ilmenite NiTiO3 in R-3
functional: hybrid DFT (HSE06)
remark: the highest polar mode's
TO phonon at Γ: 704 cm⁻¹

rock-salt lithium bromide in Fm-3m, #225
functional: r2SCAN+rVV10
TO phonon at Γ: 176 cm⁻¹
expt.: zone-centre TO phonon 170.9 cm⁻¹ (300 K)